DFT results

Compound & Functional & Remark & ΔE$_{rxn}$ (species adsorbed separately) [eV] \\
\hline
decomposition of surface-bound CF into carbon and F adatoms on Cu(111) & optB88-vdW//rev-vdW-DF2 & not checked against measurements & 0.61 \\